Calculated properties

| Formula | System | Method | Remark | Binding energy to the surface (negative if bound) [eV] |
|---|---|---|---|---|
| HI adsorbed on Ru(0001) precovered with 1.9 (EtCp) per nm² | 1.59 nm² cell | r2SCAN+rVV10//rev-vdW-DF2 | the same calculation in rev-vdW-DF2 missed its lab check on clean surfaces | -0.80 |